r2SCAN gives O at an interstitial site in amorphous In-Ga-Zn oxide (In:Ga:Zn = 1:1:4 at. ratio) (at a site where it rests at charge 0 as a peroxide ion, with O bonded to Zn at 2.03 Å, Zn at 2.10 Å, Zn at 2.11 Å, and O bonded to Zn at 1.96 Å, In at 2.26 Å) (remark: a learned potential made the glass; not checked against measurements, and a related check on crystals missed; one site in one model) a (0/2−) CTL above the VBM of 0.67 eV.
CCSD(T)//ωB97X-D3(BJ) predicts that the gas-phase dissociative ionization e⁻ + IF6 → IF5⁺ + F + 2 e⁻ (remark: not checked against measurements) has a thermodynamic threshold (T = 0 K) of 13.49 eV.
ωB97M-V//ωB97X-D3(BJ) gives the gas-phase dissociation nPrOH⁺ → CH3CH2CH2O⁺ (rearranged) + H (parent molecule: 1-propanol) (remark: not checked against measurements) an E_diss at 0 K of 0.68 eV.
optB88-vdW//rev-vdW-DF2 predicts that Ir(CH2CHCH2)3* + H* -> Ir(CH2CHCH2)2* + CH3CHCH2* on Ir (211) (remark: the same calculation in rev-vdW-DF2 missed its lab check; a much lower path may exist; only an estimate, as no saddle converged) has an Ea relative to separately adsorbed reactants of 1.72 eV.
HSE06 on r2SCAN geometries gives an O atom (bonded to 2 In and 1 Ga; 3.12 Å from the defect) at an O vacancy (charge +2; the missing O was bonded to 1 In, 1 Ga and 1 Zn; nearest metals Ga at 2.0 Å, Zn at 2.1 Å, In at 2.3 Å, Ga at 2.6 Å and Ga at 3.3 Å) in InGaZnO4 (amorphous, low density, 5.53 g/cm³) (remark: such values missed their lab check; a learned potential made the glass; includes a lasting rearrangement of the glass) a nuclear quadrupole coupling constant C_Q of ¹⁷O of 5.65 MHz.
PBE0-D3(BJ) on r2SCAN+rVV10 geometries gives the reaction Si-O + H2 → Si-H + H-O of one molecule with one Si-O bond in a-SiO2 with OH:Si = 1:6 (Si36O75H6 cell) (attack on Si bonded to 4 O, cleaving one typical 1.61 Å bond to O that bridges 2 Si at 134°) (remark: the same calculation in r2SCAN+rVV10 missed its lab check on reaction energies; the glass is a bond-switching model) a ΔEr with respect to the isolated gas molecule and the empty glass host (exothermic if < 0) of 1.39 eV.
RPBE//r2SCAN+rVV10 predicts that the reaction Ga* + 3 F* + 2 Hdmae(g) → Ga vacancy + GaF(dmae)2(g) + 2 HF(g) (dmae = 2-dimethylaminoethoxide) at a top Ga atom (originally bonded to 3 F and 2 O) on fluorinated β-Ga2O3(010), with 11.6 F per nm² (1.37 nm² cell) (remark: r2SCAN+rVV10 missed its lab check on which materials etch; the surface is metastable, as it has a lower form) has an overall reaction energy per removed atom of 1.78 eV.
PBEsol gives W on Ti's site in rock-salt TiN in Fm-3m (remark: not checked against measurements) a ΔEf at a hydrostatic volume change ΔV/V0 = -1.5% of 36 meV, a ΔEf at a hydrostatic volume change ΔV/V0 = +1.5% of -31 meV, an E_f(ε) − E_f(0) for biaxial strain ε = -2% in the (001) plane of 95 meV, an E_f(ε) − E_f(0) for biaxial strain ε = +2% in the (001) plane of -55 meV, a formation energy change ΔE_form (uniaxial stress ∥ [100], -1% strain) of 17 meV and a formation energy change ΔE_form (uniaxial stress ∥ [100], +1% strain) of -12 meV.
r2SCAN+rVV10//rev-vdW-DF2 predicts that atomic hydrogen on the aluminum/nickel-terminated NiAl(110) surface precovered with chlorine at 8.5 atoms/nm² (supercell area of 0.94 nm²) (remark: the same calculation in rev-vdW-DF2 missed its lab check on clean surfaces) has an E_form (ref. H2(g)) of 0.20 eV and an adsorption energy penalty vs. the clean surface (positive = weaker binding) of 0.65 eV.
one-shot HSE06 on r2SCAN+rVV10 orbitals and geometries gives an isolated slab with 5 metal-atom layers built from bulk P21/c ZrO2 in the (111) orientation (each surface carrying 4 added HF per 49 Å²) (remark: not checked against measurements) a surface energy σ (mean of both faces, relative to the crystal and free HF at 0 K) of -0.8 J/m^2, a relative energy (references: bulk monoclinic P21/c and free HF, 0 K) of -241.8 meV per cation and an adsorption energy per HF relative to the bare film (negative if favorable) of -1.562 eV.
HSE06 ΔSCF on r2SCAN geometries predicts that a nearest-neighbor H_i–P_N pair in hexagonal GaN (charge +1, atom: N with 1 H at 1.02 Å and 3 Ga at 1.95 to 1.98 Å, 1.0 Å from the defect) (remark: such values missed their lab check) has a ΔEB(N 1s) relative to the perfect crystal of 1.17 eV.
B2GP-PLYP-D3(BJ)//ωB97X-D3(BJ) predicts that gaseous Ti(OMe)3(SMe) (name: (methanethiolato)trimethoxotitanium) (remark: not checked against measurements) has a vertical ionisation energy (VIE) of 8.20 eV, an adiabatic ionization energy of 7.66 eV, an adiabatic electron affinity of 0.64 eV and a VDE of the anion of 1.26 eV.